{"formula": "RbScTeSe", "sg": "P1, #1", "xc": "DFT-HSE06", "remark": "doubtful: it includes the strain energy of another functional's geometry", "mixing energy relative to RbScTe2 and RbScSe2 in the R-3m structure [meV atom⁻¹]": 16.58}